Ca6PtO8 (space group Fm-3m)
functional: DFT-r2SCAN
average electron effective mass: 0.77 m_0

Cs2RbPF6 (space group Fm-3m)
functional: HSE12s+SOC
average electron effective mass: 1.09 m_0

MgZn5S3Se3 (space group P3m1)
functional: DFT-PBEsol
average electron effective mass: 0.15 m_0

Ba4Y3BiO10 (space group P1)
functional: DFT-r2SCAN
average electron effective mass: 1.00 m_0

CaInAlTe4 (space group P4/nbm)
functional: r²SCAN+D4
average electron effective mass: 0.22 m_0

Cu2CdGeS2Te2 (space group Fmm2)
functional: DFT-r2SCAN
remark: doubtful: the gap is so narrow that the bands may be inverted
average electron effective mass: 0.08 m_0

Sc2AlN3 (space group Pmmn)
functional: DFT-r2SCAN
average electron effective mass: 0.37 m_0

RbBaSb (space group P63/mmc)
functional: DFT-r2SCAN
remark: doubtful: the gap is so narrow that the bands may be inverted
average electron effective mass: 0.24 m_0

BaSrZnAs2 (space group Cmc21)
functional: DFT-PBEsol
average electron effective mass: 0.12 m_0

Cu3Al3SiSe8 (space group P-4)
functional: optPBE-vdW
average electron effective mass: 0.16 m_0

LaScCS (space group R3m)
functional: optB88-vdW
remark: doubtful: the gap is so narrow that the bands may be inverted
average electron effective mass: 0.44 m_0

Sc2Se3 (space group R-3c)
functional: DFT (LDA)
remark: doubtful
average electron effective mass: 0.97 m_0

K4Ca2Cd2BiSb3 (space group Fmm2)
functional: HISS
average electron effective mass: 0.13 m_0

ordered GaAlTe2.5S0.5 (space group Cm)
functional: r²SCAN+D3(BJ)
remark: doubtful
average electron effective mass: 0.29 m_0

Cd5ZnSeS3Te2 (space group Cm)
functional: DFT-PBEsol
average electron effective mass: 0.08 m_0

ordered Sc0.25In0.5Al0.25N (space group C2/m)
functional: MS0
average electron effective mass: 0.18 m_0

KGaSi (space group P-6m2)
functional: GAM
remark: doubtful
average electron effective mass: 0.34 m_0

LuNbO4 (space group P4/nbm)
functional: DFT-PBEsol
remark: doubtful
average electron effective mass: 2.98 m_0

RbBa2TaO5 (space group Immm)
functional: mBEEF
remark: doubtful
average electron effective mass: 1.02 m_0

HgZn5S3Se3 (space group P3m1)
functional: DFT-PBEsol
average electron effective mass: 0.10 m_0

Rb4AuBr3 (space group Cmmm)
functional: DFT-r2SCAN
remark: doubtful
average electron effective mass: 0.85 m_0

Al2SSe2 (space group Cm)
functional: DFT-r2SCAN
average electron effective mass: 0.40 m_0

ordered Hf0.25Ti0.25Zr0.5S1.5Se0.5 (space group Cm)
functional: DFT (LDA)
remark: doubtful
average electron effective mass: 0.54 m_0

GeSi9 (space group Imm2)
functional: DFT-PBEsol
remark: doubtful
average electron effective mass: 0.27 m_0